[LDA] IrAgCd4Al2 (R3m): mean density of states in a window of roughly ±0.2 eV centred on EF = 0.370 states/eV per atom
[PBE] KCa4AsO3 (P-6m2), (10-10)-plane biaxial strain: -1%: directionally averaged hole effective mass (harmonic mean) = 2.192 m_e, ΔE vs. the undeformed cell = 1.058 meV atom⁻¹, mean in-plane stress σ∥ (positive = tensile) = -0.602 GPa